Computed values

Within r2SCAN+rVV10, the (10-10) 180° domain wall in wurtzite CuI (the zigzag inversion boundary IDB*) (remark: this method missed its lab check) is found to have a dilatation normal to the domain wall of -22 pm. the (11-20) 180° domain wall in wurtzite BeO (the armchair inversion boundary, at -2% biaxial strain across the polar axis) was studied in r2SCAN+rVV10 (remark: this method missed its lab check), where its dilatation normal to the domain wall equals 2 pm. the (21-30) 180° domain wall in wurtzite ZnO (an IDB* with a kink every 2½ cells, whose step moves those kinks, at +4% biaxial strain across the polar axis) was studied in r2SCAN+rVV10 (remark: this method missed its lab check), where its dilatation normal to the domain wall equals 5 pm. Within r2SCAN+rVV10, the (10-10) 180° domain wall in wurtzite AgI (the zigzag inversion boundary IDB*, at +3% biaxial strain across the polar axis) (remark: this method missed its lab check) is found to have a dilatation normal to the domain wall of -26 pm.